| formula | space group | method | result |
|---|---|---|---|
| BaCaMgSbP | Cmc21 | r²SCAN+rVV10 | Ca NQCC (absolute value) 1.03 MHz; highest-frequency Ca NQR line 0.205 MHz; zz component of the Mg electric-field-gradient tensor in its principal axis system -1.14 ×10²¹ V/m²; η of the EFG at Mg 0.49; Mg NQCC (absolute value) 5.51 MHz; highest-frequency Mg NQR line 1.58 MHz |
| SrMgAg2Au4 | R-3m | r2SCAN | strontium 4d density of states at the Fermi energy per eV per strontium atom 0.55; silver 4d density of states at the Fermi energy per eV per silver atom 0.046; gold 5d density of states at the Fermi energy per eV per gold atom 0.049 |